First-principles data

Ti2ZrRuN4 in P-6m2, #187 was studied in LAK (remark: doubtful: it includes the strain energy of another functional's geometry), where its formation energy equals -0.92 eV/atom.